Computed values

Q: What does DFT (PBEsol) give for rhombohedral perovskite BiAlO3 (+2% (10-10) biaxial strain, out-of-plane dimension fixed)?
A: The half-trace of the in-plane stress tensor (compression negative) is 5.701 GPa.

Q: What does r2SCAN meta-GGA give for Pb3SnSeTe2S in Pmm2 ((001)-plane biaxial strain: -0.8%)?
A: The half-trace of the in-plane stress tensor (compression negative) is -0.768 GPa.

Task: estimate the DFT-LDA result for HgGeSe in Pmn21 (+3.6% biaxial strain in the (001) plane).
Answer: half-trace of the in-plane stress tensor (compression negative) 2.387 GPa

Q: What does DFT (PBEsol) give for Ir2Cu3Al3 in P3m1 ((0001)-plane biaxial strain: +1%) (remark: doubtful)?
A: The half-trace of the in-plane stress tensor (compression negative) is 3.417 GPa.

Q: What does DFT (PBEsol) give for In3AlN3As in Pm (-2.4% biaxial strain in the (100) plane) (remark: doubtful: the k-mesh, or the interpolation on it, may be too coarse)?
A: The half-trace of the in-plane stress tensor (compression negative) is -5.507 GPa.

Task: estimate the EAM (force field) result for TaPt6Pb in Amm2 (+1% biaxial strain in the (100) plane) (remark: doubtful: it relaxed to a cell whose proportions differ from the given one's by over 8%).
Answer: half-trace of the in-plane stress tensor (compression negative) 0.488 GPa

Task: estimate the rigid-ion Morse (force field) result for high-pressure clinoenstatite (magnesium metasilicate) ((100)-plane biaxial strain: +2%).
Answer: half-trace of the in-plane stress tensor (compression negative) 3.718 GPa

Q: What does mBEEF give for In6N4PAs in P3m1 ((0001)-plane biaxial strain: -2%)?
A: The half-trace of the in-plane stress tensor (compression negative) is -3.438 GPa.

Task: estimate the DFT (PBEsol) result for Sn2Sb2Te3S2 in Cm (-3% biaxial strain in the (100) plane).
Answer: half-trace of the in-plane stress tensor (compression negative) -3.487 GPa

Q: What does DFT-LDA give for IrMn in P4/mmm ((001)-plane biaxial strain: +1.5%)?
A: The half-trace of the in-plane stress tensor (compression negative) is 7.202 GPa.

Task: estimate the r2SCAN meta-GGA result for La2TaNbO8 in C2 ((100)-plane biaxial strain: -2.25%).
Answer: half-trace of the in-plane stress tensor (compression negative) -4.433 GPa

Task: estimate the r2SCAN meta-GGA result for Cu6BiSbSe8 in Amm2 (+3.6% (001) biaxial strain, out-of-plane dimension fixed).
Answer: half-trace of the in-plane stress tensor (compression negative) 3.960 GPa

Task: estimate the r2SCAN meta-GGA result for BaLaCuS2Se in Cmcm (+3% (100) biaxial strain, out-of-plane dimension fixed).
Answer: half-trace of the in-plane stress tensor (compression negative) 2.513 GPa

Task: estimate the r2SCAN meta-GGA result for FeCo2Ni in I-4m2 ((001)-plane biaxial strain: +1.6%).
Answer: half-trace of the in-plane stress tensor (compression negative) 1.715 GPa

Task: estimate the r2SCAN meta-GGA result for La2Au2CuPt3 in Cm (+2.4% biaxial strain in the (001) plane).
Answer: half-trace of the in-plane stress tensor (compression negative) 2.924 GPa

Q: What does CHGNet 0.3.0+D3(BJ) (machine-learned potential) give for p-chloranil (C6Cl4O2) (+4.5% (001) biaxial strain, out-of-plane dimension fixed) (remark: doubtful: it relaxed to a cell whose proportions differ from the given one's by over 8%)?
A: The half-trace of the in-plane stress tensor (compression negative) is 0.548 GPa.

Q: What does r2SCAN+D3(BJ) give for C17H15NO4 in P1 ((001)-plane biaxial strain: -1%)?
A: The half-trace of the in-plane stress tensor (compression negative) is -0.135 GPa.

Task: estimate the DFT-LDA result for CrIr7 in Fm-3m (+3% (111) biaxial strain, out-of-plane dimension fixed).
Answer: half-trace of the in-plane stress tensor (compression negative) 23.38 GPa

Task: estimate the r2SCAN meta-GGA result for Ba2ZnAl in Imm2 ((100)-plane biaxial strain: -2.25%).
Answer: half-trace of the in-plane stress tensor (compression negative) -1.414 GPa

Task: estimate the rev-vdW-DF2 result for Mo4Te7Se in Cm (-3.6% biaxial strain in the (100) plane).
Answer: half-trace of the in-plane stress tensor (compression negative) -6.456 GPa

Task: estimate the HSE06 hybrid DFT result for SrRuFeO6 in P-31c (-4.5% (0001) biaxial strain, out-of-plane dimension fixed).
Answer: half-trace of the in-plane stress tensor (compression negative) -17.92 GPa

Q: What does TPSSh give for CaSb in P63/mmc ((0001)-plane biaxial strain: +3%)?
A: The half-trace of the in-plane stress tensor (compression negative) is 2.229 GPa.

Task: estimate the DFT (PBEsol) result for Zr4In2AlGa in Cmmm ((001)-plane biaxial strain: -2%).
Answer: half-trace of the in-plane stress tensor (compression negative) -4.017 GPa

Task: estimate the rev-vdW-DF2 result for Ti2I5Br in Amm2 (+3% (001) biaxial strain, out-of-plane dimension fixed).
Answer: half-trace of the in-plane stress tensor (compression negative) 1.065 GPa

Q: What does r2SCAN meta-GGA give for zeta′-Au5Sn (+3% (0001) biaxial strain, out-of-plane dimension fixed)?
A: The half-trace of the in-plane stress tensor (compression negative) is 6.649 GPa.

Q: What does DFT-LDA give for carbon disulphide in Cmce ((010)-plane biaxial strain: +4.5%) (remark: doubtful: it relaxed to a cell whose proportions differ from the given one's by over 8%)?
A: The half-trace of the in-plane stress tensor (compression negative) is 0.488 GPa.

Task: estimate the DFT (PBEsol) result for Pb5SnSe6 in P-3m1 (+3% (11-20) biaxial strain, out-of-plane dimension fixed).
Answer: half-trace of the in-plane stress tensor (compression negative) 3.258 GPa

Task: estimate the r2SCAN+rVV10 result for quaternary Heusler CrFeCoGe in F-43m ((001)-plane biaxial strain: -1.6%).
Answer: half-trace of the in-plane stress tensor (compression negative) -2.007 GPa

Task: estimate the DFT (PBEsol) result for Fe2B in I4/mcm (+2.4% biaxial strain in the (001) plane).
Answer: half-trace of the in-plane stress tensor (compression negative) 12.12 GPa

Task: estimate the SOGGA result for In4GaAsSb4 in Imm2 ((001)-plane biaxial strain: +0.8%).
Answer: half-trace of the in-plane stress tensor (compression negative) 0.467 GPa

Q: What does DFT (PBEsol) give for YbPt5 in Cm (+2% biaxial strain in the (001) plane)?
A: The half-trace of the in-plane stress tensor (compression negative) is 5.953 GPa.

Task: estimate the DFT (PBEsol) result for PtCo3 in Pm-3m ((110)-plane biaxial strain: -2.4%).
Answer: half-trace of the in-plane stress tensor (compression negative) -12.33 GPa